[r2SCAN-D4//ωB97X-D3(BJ)] the gas-phase silylation SiHCl3 + SiH4 → SiH3SiCl3 + H2 (remark: not checked against measurements): 298 K activation enthalpy for the singlet channel measured from the separated-reactant asymptote = 262.7 kJ/mol
[r2SCAN+rVV10] Y/Ta co-substituted Hf₀.₅Zr₀.₅O₂ (monoclinic, P21/c) with cation fractions of 6.25% and 6.25%, respectively, in-plane cell vectors of the polar phase's (001) plane scaled by +2% biaxial strain, own orientation of lowest energy, one special quasi-random Hf₁₄Zr₁₄Y₂Ta₂O₆₄ cell (remark: not checked against measurements): one third of the trace of the static dielectric tensor at fixed strain = 18.9, ε_zz(0) at fixed strain, z along the film normal, long and twofold axes perpendicular to z = 21.6, mean optical dielectric constant = 4.71, lowest principal static dielectric constant at constant strain = 15.7, intermediate principal clamped static permittivity ε^S = 19.3, ε_max^S (static, largest principal value) = 21.7
[HSE06 hybrid DFT] O at the Se site of monolayer SnSe in its puckered, phosphorene-type phase (free-standing) (remark: such sites, shapes and spins missed their lab check): N_↑ − N_↓ (q = 0) = 0.0 Bohr magnetons, nearest-neighbour O–Sn distance in charge state 0 = 2.11 Å, Bader charge of the O atom in charge state 0 = -1.33 e, N_↑ − N_↓ (q = -1) = 1 Bohr magnetons, nearest-neighbour O–Sn distance in charge state -1 = 2.08 Å, Bader charge of the O atom in charge state -1 = -1.35 e
[PBE0-D3(BJ)//ωB97X-D3(BJ)] protonolysis channel of the gas-phase TiBr₄ + (CH₃)₃CNH₂ reaction leading to Ti((CH₃)₃CNH)Br₃ + HBr (remark: the same calculation in ωB97M-V missed its lab check on activation energies): 298 K activation enthalpy for the singlet channel measured from the separated-reactant asymptote = 37.8 kJ/mol
[optB86b-vdW on r2SCAN geometries] tungsten disilicide (I4/mmm, No. 139), indium interstitial migration (remark: not checked against measurements; a lower, disordered structure isn't counted): activation energy for migration within the (001) plane = 1.84 eV, upper bound on the barrier to 3D long-range migration, E_m = 3.41 eV
[harmonic transition-state theory on rev-vdW-DF2] reaction Ru(C6H6)(chd)* → Ru(C6H6)* + chd* on Ru(0001) precovered with 7.5 O per nm², 1.59 nm² cell, chd: 1,3-cyclohexadiene (remark: this method missed its lab check on clean surfaces' barriers; may be too fast, as any rise to the separated fragments isn't counted): log10 k_f(200 °C) in s⁻¹ = -25.2, log10 k_f(300 °C) in s⁻¹ = -18.5, log10 k_f(400 °C) in s⁻¹ = -13.8, log10 of the unblocked reaction probability per gas-surface encounter at 300 °C (no blocking by the layer) = -24.1
[PBEsol on HSE06 geometries] beta-silicon nitride, Mn_{Si} center, charge -1, spin 2, about Cs symmetry, nucleus: Si with 4 N at 1.69 to 1.75 Å, 3.1 Å from the atom with the most spin, mean of 2 alike: spin density integrated over the atom's Voronoi cell = 0.016 electrons
[CCSD(T)//ωB97X-D3(BJ)] gaseous AlH, name: aluminium monohydride (remark: not checked against measurements): vertical electron affinity (VEA) = 0.19 eV